Simulation summary

Q: What does PBEsol give for Cd substituting for In (site 3 of 5) in In5GaP2Sb4 (P1) (1 in 10)?
A: The substitution energy is 0.5 eV.

Task: estimate the PBEsol+DMFT result for a (010) slab of TaIr2 (roughly 12 Å in thickness, outermost Ir sites occupied by Rh).
Answer: largest lasting moment of a d shell in the paramagnet 0.056 μB, largest instantaneous moment of a d shell 1.220 μB and mass enhancement of the quasiparticles 1.029

Task: estimate the PBEsol result for oxygen at the nitrogen position (site 1 of 7) in monoclinic Zr3Ti3NbN7 (#8) (1 out of 21).
Answer: substitution energy -1.7 eV

Task: estimate the optB88-vdW result for a neutral iridium-site vacancy (next to 10 Ir and 2 Mo) in cubic MoIr7 (#225) (32-atom supercell, Ir-rich conditions) (remark: doubtful: it includes the strain energy of another functional's geometry).
Answer: defect formation energy 2.3 eV

Task: estimate the HSE06 result for a neutral nitrogen-site vacancy in hexagonal Y4SnN2S (#187) (pure-element reservoirs, 32-atom supercell) (remark: doubtful: it includes the strain energy of another functional's geometry).
Answer: defect formation energy 4.4 eV

Task: estimate the PET-MAD-S 1.6 (machine-learned potential) result for the (10-10) surface of hexagonal ZrIrAs (#189) (17.0 Å thick film).
Answer: surface energy 1.9 J/m2

Task: estimate the PBEsol result for CaCuZnAl (R3m).
Answer: elastic constant C13 22.33 GPa, elastic constant C33 72.15 GPa, elastic constant C44 21.86 GPa, Poisson's ratio (Hill average) 0.246, longitudinal speed of sound in a polycrystal 4.999 km/s and transverse speed of sound in a polycrystal 2.901 km/s

Task: estimate the HISS result for tin at the tungsten position (site 1 of 2) in monoclinic WO3 (#14) (1 out of 8).
Answer: calculated gap between filled and empty levels 1.043 eV

Q: What does r2SCAN give for a neutral Pt vacancy (site 5 of 5) in TaNbPt14 (P4/mmm) (32-atom cell)?
A: The density of states within about 0.4 eV of the Fermi level is 0.781 states/eV per atom.

Q: What does SCAN+rVV10 give for the (10-10) surface of hexagonal Y3Rh2PdIn3 (#189) (6.5 Å thick film) (remark: doubtful: it includes the strain energy of another functional's geometry)?
A: The surface energy is 1.5 J/m2.

Q: What does PBEsol give for a neutral Ru vacancy (site 3 of 3) in Zr4Ru5Ga (P4/mmm) (40-atom cell)?
A: The density of states within about 0.4 eV of the Fermi level is 0.333 states/eV per atom.

Task: estimate the r2SCAN+rVV10 result for tetragonal NiCu3 (#123).
Answer: density of states within about 0.4 eV of the Fermi level 0.692 states/eV per atom

Q: What does r2SCAN give for silicon at the aluminum position in hexagonal YPd2Al (#194) (1 out of 8)?
A: The density of states within about 0.4 eV of the Fermi level is 0.511 states/eV per atom.

Q: What does r2SCAN+SOC give for an isolated sheet of monoclinic Mo2ReSSe5 (#8) (1L) (remark: doubtful: the average over energy may be far from the value at the Fermi level itself, and can even change the other way)?
A: The density of states within about 0.2 eV of the Fermi level is 0.583 states/eV per atom.

Q: What does PBEsol give for magnesium at the thallium position in monoclinic Tl2Hg3Se4 (#15) (1 out of 8)?
A: The substitution energy is -0.4 eV.

Task: estimate the r2SCAN result for copper at the zinc position in rhombohedral La2ZnVO6 (#148) (1 out of 4).
Answer: net spin moment of the cell 3 μB and largest spin moment on one atom 0.742 μB

Q: What does mBEEF give for a neutral vanadium-site vacancy in orthorhombic VW2Si6 (#21) (36-atom supercell)?
A: The density of states within about 0.4 eV of the Fermi level is 0.290 states/eV per atom.

Q: What does r2SCAN+SOC give for lutetium at the lanthanum position (next to 10 Ge and 2 Pt) in orthorhombic La2PtGe3 (#25) (1 out of 8) (remark: doubtful: it includes the strain energy of another functional's geometry)?
A: The substitution energy is 0.9 eV.

Task: estimate the AM05 result for a neutral aluminum-site vacancy in rhombohedral CaIrGaAl (#160) (pure-element reservoirs, 52-atom supercell) (remark: doubtful: it includes the strain energy of another functional's geometry).
Answer: defect formation energy 2.4 eV

Q: What does SevenNet-l3i5 (machine-learned potential) give for orthorhombic ordered Sc3Te0.5Se0.5 (#38)?
A: The volume is 23 Å³/atom.

Q: What does HSE06 give for tetragonal Sr6MgAg (#139)?
A: The density of states within about 0.2 eV of the Fermi level is 0.928 states/eV per atom.

Task: estimate the MGGAC result for a (100) slab of PdAu4In (thickness ≈ 9 Å, indices referred to the ordered cell, Cu substituted for the outermost Au) (remark: doubtful).
Answer: density of states within about 0.2 eV of the Fermi level 0.462 states/eV per atom

Q: What does PBEsol give for SrAu3 (R-3m)?
A: The lowest optical phonon at the zone centre (negative if imaginary) is 37.74 cm⁻¹.

Task: estimate the r2SCAN result for neutral interstitial silver in monoclinic Ag7Cu2 (#12) (36-atom supercell).
Answer: density of states within about 0.4 eV of the Fermi level 0.241 states/eV per atom